ZnMoO₄ (zinc molybdenum oxide) (C2/m); MPB, on r2SCAN with the gap of HSE06; least pitch of two waveguides at 450 nm: 622 nm